With RPBE on rescaled r2SCAN geometries, we obtain for cleavage through a sheet of Se on Si sites in the (001) plane of MoSi2 in I4/mmm (C11b structure, 2.44 Se per nm² or 1 per 4 primitive cells of the plane, neutral cell, cut between atomic planes 1.33 Å apart, with Si outermost on both sides) (remark: not checked against measurements) a change in the relaxed work of separation per Se atom (its segregation energy from the crystal to the new surface, negative if it embrittles) of -2.76 eV, a relative change in the relaxed work of separation (from the pure crystal's) of -24.4 % and a relaxed work of separation (both faces together) of 3.29 J/m².